Simulation summary

At the harmonic transition-state theory on optB88-vdW//rev-vdW-DF2 level, the reaction H2* + F* → HF* + H* on Al-terminated D023-ZrAl3(110) (remark: the same calculation in rev-vdW-DF2 missed its lab check on barriers; no saddle was found on the path) shows a log10 of the forward rate constant in s⁻¹ (200 °C, per site at unit coverages) of -6.6, a log10 of the forward rate constant in s⁻¹ (300 °C, per site at unit coverages) of -3.5, a log10 of the forward rate constant in s⁻¹ (400 °C, per site at unit coverages) of -1.3 and a log10 of the backward rate constant in s⁻¹ (300 °C, per site at unit coverages) of 12.0.
At the harmonic transition-state theory on r2SCAN+rVV10//rev-vdW-DF2 level, the formation of Mo(HBr)(NH₂)Br₂* from Mo(NH₃)Br₃* on the Mo/N-terminated (001) surface of β-Mo₂N (remark: the same calculation in rev-vdW-DF2 missed its lab check on barriers; may include the slab's own magnetism; the barrier may be too low, as DFT didn't follow the whole path; the barrier may be far too high, as the path may not begin at the reactant's lowest pose) shows a log10 of the forward rate constant in s⁻¹ (200 °C) of -9.9, a log10 of the forward rate constant in s⁻¹ (300 °C) of -5.9 and a log10 of the forward rate constant in s⁻¹ (400 °C) of -3.0.
At the harmonic transition-state theory on r2SCAN+rVV10//rev-vdW-DF2 level, N loss from TaNI₃* to give TaI₃* and N* on N-terminated ε-TaN(10-11) (remark: the same calculation in rev-vdW-DF2 missed its lab check on barriers) shows a log10 of the forward rate constant in s⁻¹ (200 °C) of -16.2, a log10 of the forward rate constant in s⁻¹ (300 °C) of -11.1, a log10 of the forward rate constant in s⁻¹ (400 °C) of -7.6 and a log10 of the backward rate constant in s⁻¹ (300 °C, per site at unit coverages) of -5.8.
According to harmonic transition-state theory on r2SCAN+rVV10//rev-vdW-DF2, the reaction CH₃CH₂OH* → CH₃CHOH* + H* on Mo(110) with 1.1 toluene per nm² preadsorbed (1.75 nm² surface supercell) (remark: the same calculation in rev-vdW-DF2 missed its lab check on clean surfaces' barriers) has a log10 of the forward rate constant in s⁻¹ (200 °C) of 6.4, a log10 of the forward rate constant in s⁻¹ (300 °C) of 7.4, a log10 of the forward rate constant in s⁻¹ (400 °C) of 8.2 and a log10 of the backward rate constant in s⁻¹ (300 °C, per site at unit coverages) of 1.7.
According to harmonic transition-state theory on optB88-vdW//rev-vdW-DF2, the reaction Rh(Me-amd)(CO)2* → Rh(Me-amd)(CO)* + CO* on Rh(111) precovered with 7.6 CO per nm² (1.57 nm² cell, Me-amd: N,N'-dimethylacetamidinate) (remark: the same calculation in rev-vdW-DF2 missed its lab check on clean surfaces' barriers; may be too fast, as any rise to the separated fragments isn't counted) has a log10 of the forward rate constant in s⁻¹ (200 °C) of 13.0, a log10 of the forward rate constant in s⁻¹ (300 °C) of 13.1 and a log10 of the forward rate constant in s⁻¹ (400 °C) of 13.1.
According to harmonic transition-state theory on rev-vdW-DF2, the reaction SiH3Cl* → SiH2Cl* + H* on Si-terminated TaSi2(10-12) precovered with 11.8 Si per nm² (1.53 nm² cell) (remark: this method missed its lab check on clean surfaces' barriers) has a log10 of the forward rate constant in s⁻¹ (200 °C) of 6.8, a log10 of the forward rate constant in s⁻¹ (300 °C) of 7.7, a log10 of the forward rate constant in s⁻¹ (400 °C) of 8.3, a log10 of the backward rate constant in s⁻¹ (300 °C, per site at unit coverages) of -0.9 and a log10 of the reaction probability per collision from the gas (300 °C) of -4.1.
At the harmonic transition-state theory on r2SCAN+rVV10//rev-vdW-DF2 level, H transfer from adsorbed NH₃ to adsorbed acac, giving Hacac* + NH₂*, on Ir(100) (Hacac: acetylacetone (enol), acac: acetylacetonate) (remark: the same calculation in rev-vdW-DF2 missed its lab check on barriers) shows a log10 of the forward rate constant in s⁻¹ (200 °C, per site at unit coverages) of 1.5, a log10 of the forward rate constant in s⁻¹ (300 °C, per site at unit coverages) of 3.3, a log10 of the forward rate constant in s⁻¹ (400 °C, per site at unit coverages) of 4.6 and a log10 of the backward rate constant in s⁻¹ (300 °C, per site at unit coverages) of 2.6.
At the harmonic transition-state theory on optB88-vdW//rev-vdW-DF2 level, the reaction HfH(NH2)CpCl2* → HfH(NH2)CpCl* + Cl* on Hf/N-terminated HfN(100) (remark: the same calculation in rev-vdW-DF2 missed its lab check on barriers) shows a log10 of the forward rate constant in s⁻¹ (200 °C) of 9.6, a log10 of the forward rate constant in s⁻¹ (300 °C) of 10.1, a log10 of the forward rate constant in s⁻¹ (400 °C) of 10.4 and a log10 of the backward rate constant in s⁻¹ (300 °C, per site at unit coverages) of 6.3.
At the harmonic transition-state theory on rev-vdW-DF2 level, the reaction SiCl3CH2CHCH2* → SiCl2CH2CHCH2* + Cl* on Co/Si-terminated CoSi2(110) (remark: this method missed its lab check on barriers) shows a log10 of the forward rate constant in s⁻¹ (200 °C) of 6.5, a log10 of the forward rate constant in s⁻¹ (300 °C) of 7.5, a log10 of the forward rate constant in s⁻¹ (400 °C) of 8.2, a log10 of the backward rate constant in s⁻¹ (300 °C, per site at unit coverages) of -1.1 and a log10 of the reaction probability per collision from the gas (300 °C) of -0.4.
At the harmonic transition-state theory on optB88-vdW//rev-vdW-DF2 level, the reaction CH3* → CH2* + H* on Si-terminated IrSi(011) (axes b < a < c) precovered with 8.9 CH3 per nm² (1.57 nm² surface supercell) (remark: the same calculation in rev-vdW-DF2 missed its lab check on clean surfaces' barriers; the layer has a lower arrangement that the search missed) shows a log10 of the forward rate constant in s⁻¹ (200 °C) of 8.0, a log10 of the forward rate constant in s⁻¹ (300 °C) of 8.9, a log10 of the forward rate constant in s⁻¹ (400 °C) of 9.5 and a log10 of the backward rate constant in s⁻¹ (300 °C, per site at unit coverages) of 4.3.
According to harmonic transition-state theory on r2SCAN+rVV10//rev-vdW-DF2, the reaction SiH4* + Cl* → SiH3* + HCl* on Si-terminated tetragonal WSi2(112) precovered with 8.0 Cl per nm² (1.24 nm² cell) (remark: the same calculation in rev-vdW-DF2 missed its lab check on clean surfaces' barriers; the surface itself rearranges; the layer rearranges into a lower form than its reference; the layer has a lower arrangement that the search missed; the barrier may be too high, as the path starts above the reactants' lowest state; the layer rearranges into a higher form than its reference, and a lower one may exist; may include a further rebuilding of the surface) has a log10 of the forward rate constant in s⁻¹ (200 °C, per site at unit coverages) of -8.1, a log10 of the forward rate constant in s⁻¹ (300 °C, per site at unit coverages) of -4.7 and a log10 of the forward rate constant in s⁻¹ (400 °C, per site at unit coverages) of -2.3.
At the harmonic transition-state theory on optB88-vdW//rev-vdW-DF2 level, the MoSi₂(110) surface step MoOBr(a) → MoBr(a) + O(a) (tetragonal phase, Mo/Si-terminated) (remark: the same calculation in rev-vdW-DF2 missed its lab check on barriers; the saddle has no imaginary mode on a rigid slab) shows a log10 of the forward rate constant in s⁻¹ (200 °C) of 0.2, a log10 of the forward rate constant in s⁻¹ (300 °C) of 2.4, a log10 of the forward rate constant in s⁻¹ (400 °C) of 3.9 and a log10 of the backward rate constant in s⁻¹ (300 °C, per site at unit coverages) of 8.5.
At the harmonic transition-state theory on optB88-vdW//rev-vdW-DF2 level, the reaction BF* → B* + F* on Pt(111) (remark: the same calculation in rev-vdW-DF2 missed its lab check on barriers) shows a log10 of the forward rate constant in s⁻¹ (200 °C) of -19.8, a log10 of the forward rate constant in s⁻¹ (300 °C) of -14.1, a log10 of the forward rate constant in s⁻¹ (400 °C) of -10.1 and a log10 of the backward rate constant in s⁻¹ (300 °C, per site at unit coverages) of 9.5.
At the harmonic transition-state theory on r2SCAN+rVV10//rev-vdW-DF2 level, the reaction CO2* → CO* + O* on Si-terminated Mo3Si(110) precovered with 17.0 O per nm² (1.35 nm² cell) (remark: the same calculation in rev-vdW-DF2 missed its lab check on clean surfaces' barriers; the surface itself rearranges; the layer rearranges into a lower form than its reference; an adsorbed state may be short-lived; the layer has a lower arrangement that the search missed; counts from the reactant's rearranged layer; the top may be too high, as its layer is in a higher form than the reactant's; the search may have missed a lower arrangement of the layer; may include a further rebuilding of the surface) shows a log10 of the forward rate constant in s⁻¹ (200 °C) of -5.6, a log10 of the forward rate constant in s⁻¹ (300 °C) of -2.4 and a log10 of the forward rate constant in s⁻¹ (400 °C) of -0.2.
According to harmonic transition-state theory on rev-vdW-DF2, hydrogen loss from adsorbed CHOH (CHOH* → HCO* + H*) on the Si/Ti-terminated C54-TiSi₂(131) slab with bulk axes a < b < c (remark: this method missed its lab check on barriers) has a log10 of the forward rate constant in s⁻¹ (200 °C) of 8.6, a log10 of the forward rate constant in s⁻¹ (300 °C) of 9.3, a log10 of the forward rate constant in s⁻¹ (400 °C) of 9.8 and a log10 of the backward rate constant in s⁻¹ (300 °C, per site at unit coverages) of 1.5.
According to harmonic transition-state theory on optB88-vdW//rev-vdW-DF2, the surface reaction CH₃NH₂_ads → CH₃_ads + NH₂_ads on NiAl(100), Al termination (remark: the same calculation in rev-vdW-DF2 missed its lab check on barriers) has a log10 of the forward rate constant in s⁻¹ (200 °C) of -4.1, a log10 of the forward rate constant in s⁻¹ (300 °C) of -1.0, a log10 of the forward rate constant in s⁻¹ (400 °C) of 1.1, a log10 of the backward rate constant in s⁻¹ (300 °C, per site at unit coverages) of -17.4 and a log10 of the reaction probability per collision from the gas (300 °C) of -5.4.